r²SCAN run on Ca2IrSn8 (P4/mmm) finished: mean Bader basin volume (Ca) = 14.3 Å³, mean Bader basin volume (Ir) = 24.2 Å³, mean Bader basin volume (Sn) = 28.0 Å³
r²SCAN run on Ta2VB6 (P6/mmm) finished: mean Bader basin volume (Ta) = 11.2 Å³, mean Bader basin volume (V) = 8.2 Å³, mean Bader basin volume (B) = 7.9 Å³
r²SCAN run on La2Mg4RhAu (Amm2) finished: mean Bader basin volume (La) = 26.8 Å³, mean Bader basin volume (Mg) = 12.7 Å³, mean Bader basin volume (Rh) = 44.1 Å³, mean Bader basin volume (Au) = 43.1 Å³
r²SCAN run on La3Co2Ge2 (Immm) finished: mean Bader basin volume (La) = 24.5 Å³, mean Bader basin volume (Co) = 18.3 Å³, mean Bader basin volume (Ge) = 28.4 Å³